Computed values

At the HSE06 ΔSCF on r²SCAN+rVV10 geometries level, a Ga atom (in C2H6Ga; bonded to 2 C, and to 2 Cl of the surface) of reacted GaMe3 (split into C2H6ClGa (with Cl from the slab, on Cl) and CH3 (on Ge)) on Cl/Si0.5Ge0.5(100)-(2×1) with two Cl per dimer, one on each atom (adsorption density 0.82 nm⁻²) (remark: not checked against measurements; one random arrangement of the alloy; other products may be lower) shows a Ga 2p3/2 BE shift vs. Ga with 3 C neighbors in gaseous Me3Ga of -0.11 eV.
At the HSE06 ΔSCF on r²SCAN+rVV10 geometries level, a surface Ga atom (bonded to 3 As, and to C of the adsorbate; 0.3 Å below the adsorbate-free surface's top heavy atom) beside intact adsorbed MgCp2 on bare GaAs (110) substrate (adsorption density 0.74 nm⁻²) (remark: its lab check passed, but had no case like this; partly dissociated, with a bond stretched by over 18%) shows a XPS chemical shift of Ga 2p3/2 from the substrate component of -0.07 eV.